Calculated properties

With r2SCAN, we obtain for interstitial Fe in ferroelectric LiTaO3 (space group R3c) (remark: a lower state may be missing) a number of unpaired electrons (q = +6) of 4, a number of unpaired electrons (q = 0) of 2, a number of unpaired electrons (q = -2) of 0.0, a Fe site-projected magnetic moment inside the PAW augmentation sphere, defect charge +6 of 2.47 Bohr magnetons and a Fe site-projected magnetic moment inside the PAW augmentation sphere, defect charge 0 of 2.71 Bohr magnetons.

With r2SCAN, we obtain for Mg replacing In in ordered In0.5Al0.5P (space group P-4m2) a number of unpaired electrons (q = 0) of 1, a number of unpaired electrons (q = -1) of 0.0 and a Mg site-projected magnetic moment inside the PAW augmentation sphere, defect charge 0 of 0.01 Bohr magnetons.

With r2SCAN, we obtain for Nb on Cu's site in Cu2O (space group Pn-3m) (remark: the spin is unsure) a number of unpaired electrons (q = 0) of 2, a number of unpaired electrons (q = -1) of 1, a number of unpaired electrons (q = -2) of 0.0, a Nb site-projected magnetic moment inside the PAW augmentation sphere, defect charge 0 of 0.89 Bohr magnetons and a Nb site-projected magnetic moment inside the PAW augmentation sphere, defect charge -1 of 0.34 Bohr magnetons.

Calculations on an Ag interstitial defect in zircon (ZrSiO4) with r2SCAN (remark: the spin is unsure; a lower state may be missing) yield a number of unpaired electrons (q = +3) of 0.0, a number of unpaired electrons (q = +2) of 1, a number of unpaired electrons (q = +1) of 0.0, a number of unpaired electrons (q = -1) of 0.0 and an Ag site-projected magnetic moment inside the PAW augmentation sphere, defect charge +2 of 0.40 Bohr magnetons.

Calculations on Ti on Mg's site in Mg3CdTe4 (space group P-43m) (an ordered alloy) with r2SCAN+rVV10 (remark: the spin is unsure) yield a number of unpaired electrons (q = +2) of 0.0, a number of unpaired electrons (q = +1) of 1, a number of unpaired electrons (q = 0) of 2, a Ti site-projected magnetic moment inside the PAW augmentation sphere, defect charge +1 of 0.96 Bohr magnetons and a Ti site-projected magnetic moment inside the PAW augmentation sphere, defect charge 0 of 1.64 Bohr magnetons.

With r2SCAN, we obtain for Sr replacing B in cubic boron nitride (remark: the spin is unsure) a number of unpaired electrons (q = 0) of 1 and a number of unpaired electrons (q = -1) of 0.0.

With r2SCAN+rVV10, we obtain for Li on Mg's site in MgZnSe2 (space group P-4m2) (an ordered alloy) a number of unpaired electrons (q = +1) of 0.0, a number of unpaired electrons (q = 0) of 1 and a number of unpaired electrons (q = -1) of 0.0.

Calculations on Ag replacing Nb in trigonal lithium metaniobate with r2SCAN (remark: the spin is unsure) yield a number of unpaired electrons (q = -4) of 0.0, an Ag site-projected magnetic moment inside the PAW augmentation sphere, defect charge +6 of 0.07 Bohr magnetons, an Ag site-projected magnetic moment inside the PAW augmentation sphere, defect charge +4 of 0.14 Bohr magnetons, an Ag site-projected magnetic moment inside the PAW augmentation sphere, defect charge +3 of 0.16 Bohr magnetons, an Ag site-projected magnetic moment inside the PAW augmentation sphere, defect charge -1 of 0.31 Bohr magnetons and an Ag site-projected magnetic moment inside the PAW augmentation sphere, defect charge -3 of 0.46 Bohr magnetons.

With r2SCAN, we obtain for Cr replacing Ga in ordered Ga0.75Al0.25P (space group P-43m) (an ordered alloy) a number of unpaired electrons (q = +1) of 2, a number of unpaired electrons (q = 0) of 3, a number of unpaired electrons (q = -1) of 4, a number of unpaired electrons (q = -2) of 5, a Cr site-projected magnetic moment inside the PAW augmentation sphere, defect charge +1 of 2.29 Bohr magnetons and a Cr site-projected magnetic moment inside the PAW augmentation sphere, defect charge 0 of 2.73 Bohr magnetons.

With r2SCAN, we obtain for Co on Zn's site in Zn4SeS3 (space group P-43m) (an ordered alloy) a number of unpaired electrons (q = +1) of 4, a number of unpaired electrons (q = 0) of 3, a number of unpaired electrons (q = -1) of 2, a Co site-projected magnetic moment inside the PAW augmentation sphere, defect charge +1 of 2.63 Bohr magnetons, a Co site-projected magnetic moment inside the PAW augmentation sphere, defect charge 0 of 2.45 Bohr magnetons and a Co site-projected magnetic moment inside the PAW augmentation sphere, defect charge -1 of 1.83 Bohr magnetons.

Calculations on Pt replacing Ge in alpha-quartz germanium(IV) oxide (space group P3121) with r2SCAN (remark: the spin is unsure) yield a number of unpaired electrons (q = +3) of 1, a number of unpaired electrons (q = 0) of 2, a number of unpaired electrons (q = -1) of 1, a number of unpaired electrons (q = -2) of 0.0, a number of unpaired electrons (q = -3) of 1 and a Pt site-projected magnetic moment inside the PAW augmentation sphere, defect charge +3 of 0.35 Bohr magnetons.

With r2SCAN, we obtain for Pt on B's site in cubic BAs (space group F-43m) (remark: the spin is unsure) a number of unpaired electrons (q = +1) of 0.0, a number of unpaired electrons (q = 0) of 1, a number of unpaired electrons (q = -1) of 0.0 and a Pt site-projected magnetic moment inside the PAW augmentation sphere, defect charge 0 of 0.29 Bohr magnetons.